Calculated properties

At the DFT (r2SCAN) level, the neutral Si_Ni defect in Mg2Ni3Si (space group R-3m, rhombohedral) (simulation box of 24 atoms) shows a D(E) averaged from about 0.4 eV below to about 0.4 eV above EF of 0.427 states/eV per atom. At the DFT (LDA) level, Hf6MnP2 (space group P-62m) shows a magnetization M of 0.00 Bohr magnetons per atom. According to DFT (r2SCAN), Be2ZnCdSi4P8 (space group C2, monoclinic) has a D(E) averaged from about 0.4 eV below to about 0.4 eV above EF of 0.077 states/eV per atom and a BeZnSi2P4–BeCdSi2P4 mixing energy (Ama2 endmembers as reference) of -0.144 meV/atom. At the DFT-PBEsol level, the Pd_Al defect (next to 8 Al and 4 Ti) in TiAl2 (space group I4_1/amd, tetragonal) (1 out of 16) shows an energy of substitution of -0.83 eV.